Computed values

At the HSE06 level, Na$_{3}$HfTaSi$_{3}$O$_{12}$ in Cc shows a calculated electronic band gap of 5.72 eV.
At the r²SCAN level, Zr$_{4}$NiGe in I422 shows a r2SCAN square-wire resistivity ρ (w = 8 nm, T = 300 K, any SOC correction included) of 82.9 uOhm cm, an electron transport relaxation time τ$_{tr}$ at 300 K (Drude model, r2SCAN, incl. any SOC correction) of 5.9 fs, a phonon-limited resistivity at 77 K from the Ziman formula (r2SCAN, including any spin-orbit correction) of 16.78 uOhm cm, a plasma frequency (r2SCAN, with any SOC correction) of 3.00 eV, a phonon-limited TCR at 300 K of 0.352 % per K and a ratio of worst-direction to best-direction resistivity in r2SCAN, after any SOC correction of 1.48.